Simulation summary

manganese tantalum oxide (Mn6TaO12) [R-3, No. 148]
functional: HSE06
computed bandgap: 0.00 eV

Li2YAsO [P4/mmm]
functional: HSE06
computed bandgap: 0.47 eV

CaMn2O4 [Pnma]
functional: HSE06
computed bandgap: 1.64 eV

indium sesquitelluride [C2/m, No. 12]
functional: HSE06
computed bandgap: 0.07 eV
measured: In2Te3 (α, F-43m): band gap 1.2 eV (0 K)

Ba2GaAsP [Pmmn, No. 59]
functional: HSE06
computed bandgap: 0.00 eV

18H-SiC [P3m1]
functional: GW (G₀W₀@r²SCAN)
computed bandgap: 3.25 eV
measured: SiC (4H): band gap 3.2 eV (approximate value)

Co3TeO8 [P1, No. 1]
functional: r²SCAN+U
computed bandgap: 0.14 eV

NaBaBSe3 [C2/m, No. 12]
functional: HSE06
computed bandgap: 2.60 eV

tetragonal BIT
functional: HSE06
computed bandgap: 2.84 eV
measured: Bi4Ti3O12 (phase not stated): band gap 2.9 eV (photocatalyst sample)

cesium platinum copper hydride (CsPtCuH6) [P312, No. 149]
functional: HSE06
computed bandgap: 2.42 eV

plutonium titanium oxide (Pu2Ti2O7) [C2/m, No. 12]
functional: HSE06
computed bandgap: 3.04 eV

palladium vanadium oxide (PdV2O6) [C2/m, No. 12]
functional: HSE06
computed bandgap: 1.60 eV

trirutile-type lithium hexafluoromolybdate(IV)
functional: HSE06
computed bandgap: 2.19 eV

perovskite ScRhO3
functional: HSE06
computed bandgap: 2.88 eV

sodium hexafluoroplumbate(IV) [P42/mnm, No. 136]
functional: HSE06
computed bandgap: 5.68 eV

fluorite-type cobalt difluoride
functional: HSE06
computed bandgap: 5.66 eV